First-principles data

compound, space group, case, functional, distance between the Zr-N neighbours that the load stretches most (at 0% biaxial strain) [Å], distance between the Zr-N neighbours that the load stretches most (at 0.8% biaxial strain) [Å], distance between the Zr-N neighbours that the load stretches most (at 2% biaxial strain) [Å], distance between the Zr-N neighbours that the load stretches most (at 4% biaxial strain) [Å], distance between the Zr-N neighbours that the load stretches most (at 6% biaxial strain) [Å], distance between the Zr-N neighbours that the load stretches most (at 8% biaxial strain) [Å]
ZrN (zirconium nitride), Fm-3m, "(110) biaxial tension, equal in-plane strains, zero out-of-plane normal stress", DFT-r2SCAN, 2.293, 2.311, 2.339, 2.385, 2.431, 2.476